{"formula": "α-cristobalite SiO2(101) with OSiMe3 and OH coverages of 2.4 and 2.4 nm⁻²", "case": "C atom (in a molecule with no bond to the surface; bonded to 2 H and 2 C) of intact adsorbed EtCOOH, adsorption density 0.61 nm⁻²", "xc": "HSE06 ΔSCF on r2SCAN+rVV10 geometries", "remark": "not checked against measurements; one of several forms of this termination; at best metastable, as a reacted form is lower", "core-level C 1s binding-energy shift (relative to C bonded to 2 H and 2 C in gaseous EtCOOH) [eV]": -0.98}
{"formula": "hydroxyl-terminated wurtzite ZnO(0001) with bridging OH at a surface density of 5.6 nm⁻²", "case": "C atom (bonded to H, 2 C and Hf) of intact adsorbed HfCp(NMe2)3, adsorption density 0.92 nm⁻²", "xc": "r2SCAN ΔSCF on r2SCAN+rVV10 geometries", "remark": "not checked against measurements; the slab has an unscreened polarization field; partly dissociated, with a bond stretched by over 18%; a bond of the surface opens", "core-level C 1s binding-energy shift (relative to C bonded to H, 2 C and Hf in gaseous HfCp(NMe2)3) [eV]": -3.64, "initial-state part of the C 1s shift (relative to C bonded to H, 2 C and Hf in gaseous HfCp(NMe2)3) [eV]": -2.44, "final-state (screening) part of the C 1s shift (relative to C bonded to H, 2 C and Hf in gaseous HfCp(NMe2)3) [eV]": -1.20}
{"formula": "clean NiSi(010) slab (Miller indices referred to the Pnma cell with b shortest)", "case": "C atom (bonded to 3 H and C; one of 4 alike) of intact adsorbed Si(OEt)4, adsorption density 0.44 nm⁻²", "xc": "PBEsol ΔSCF on r2SCAN+rVV10 geometries", "remark": "not checked against measurements; the thin slab distorts; the surface is metastable, as it has a lower form", "core-level C 1s binding-energy shift (relative to C bonded to 3 H and C in gaseous Si(OEt)4, after adding the adsorbate-free surface's work function) [eV]": -0.24}
{"formula": "(0001) face of ruthenium with 25% of its hcp hollows filled by oxygen in a 2×2 superstructure", "case": "C atom (in C13H17HfO; bonded to 3 H and C; 3.1 Å above the adsorbate-free surface's top heavy atom) of reacted Hf(MeCp)2Me(OMe) (split into C13H17HfO (on O) and CH3 (on Ru)), adsorption density 0.57 nm⁻²", "xc": "PBEsol ΔSCF on r2SCAN+rVV10 geometries", "remark": "not checked against measurements; other products may be lower", "core-level C 1s binding-energy shift (relative to C bonded to 3 H and C in gaseous Hf(MeCp)2Me(OMe), after adding the adsorbate-free surface's work function) [eV]": -0.29}